Computed values

Ca2(OH)2IBr (Cm) by hybrid DFT (HSE06) -> calculated energy gap 4.9 eV
C4H10O6Zn (C2/c) by r²SCAN+rVV10 -> calculated energy gap 5.5 eV
Ca3Y2UAs6 (C2/m) by hybrid DFT (HSE06) -> calculated energy gap 1.3 eV
Sr6Bi3O (Cmc2_1) by hybrid DFT (HSE06) -> calculated energy gap 0.0 eV
Mg3Au2Zn2P4 (P-3m1) by hybrid DFT (HSE06) -> calculated energy gap 0.0 eV
Tl3BiF6 (C2/m) by DFT (r2SCAN) -> calculated energy gap 3.1 eV
Tl4ZnCl6 (Cc) by r²SCAN+rVV10 -> calculated energy gap 3.6 eV
Ag3IrI2Cl6 (C2/m) by hybrid DFT (HSE06) -> calculated energy gap 0.0 eV
ordered Sc3CSe1.5S0.5 (C2/m) by hybrid DFT (HSE06) -> calculated energy gap 0.0 eV
Na2OsO5(O2) (P2_1) by DFT (r2SCAN) -> calculated energy gap 1.8 eV
Rh3PdGa2 (Pmc2_1) by DFT (r2SCAN) -> calculated energy gap 0.0 eV
Gd2CF2 (P-3m1) by hybrid DFT (HSE06) -> calculated energy gap 1.9 eV
Ba2Ag5Ga4 (Fmmm) by DFT (r2SCAN) -> calculated energy gap 0.0 eV
Tl2ErYSe4 (P2/m) by hybrid DFT (HSE06) (remark: 4f levels left out) -> calculated energy gap 1.7 eV
Cs5GaAs2 (R-3m) by hybrid DFT (HSE06) -> calculated energy gap 0.0 eV
Na2MnSe3 (C2/m) by DFT (r2SCAN) -> calculated energy gap 0.6 eV
Ra3Am2O5Te (Pmmm) by hybrid DFT (HSE06) -> calculated energy gap 2.4 eV
ordered In0.875Ga0.125P (F-43m) by hybrid DFT (HSE06) -> calculated energy gap 1.4 eV
Cs2RbKV2O7 (C2/m) by hybrid DFT (HSE06) -> calculated energy gap 5.1 eV
La3MnAlSe7 (P6_3) by hybrid DFT (HSE06) -> calculated energy gap 2.8 eV
MgBeSi2P4 (I-4) by GW (G0W0@r²SCAN) -> calculated energy gap 2.2 eV
Na3Er3ThTe8 (R-3m) by hybrid DFT (HSE06) (remark: 4f levels left out) -> calculated energy gap 1.8 eV
C14H24Si2 (C2/m) by r²SCAN+rVV10 -> calculated energy gap 4.8 eV
Mn2(PO4)Cl (Pna2_1) by r²SCAN+U -> calculated energy gap 4.2 eV